r2SCAN+rVV10 with HSE06 band edges run on In2GeSe (I-42d), nitrogen-for-selenium substitution (NSe) finished: transition level above valence band (0/-1) = 0.04 eV, transition level below conduction band (0/-1) = 0.45 eV
r2SCAN run on (100)-oriented TlIn3S5 surface (C2/m), TlS-terminated, with In beneath, from the bulk band edges finished: electron affinity = 4.12 eV